Computed values

HSE06 hybrid DFT predicts that a substitutional Pd impurity at the Ga site in alpha-GaN (charge +1, spin 1, about C3v symmetry, nucleus: Ga with 4 N at 1.93 to 1.98 Å, 3.18 Å from the atom with the most spin, mean of 3 alike) (remark: the isotropic part lacks core polarization) has a gallium-69 hyperfine parameter along the principal axis of weakest coupling of -17.5 MHz, a ⁶⁹Ga principal hyperfine coupling constant (second largest in magnitude) of -18.8 MHz and a gallium-69 hyperfine parameter along the principal axis of strongest coupling of -19.2 MHz.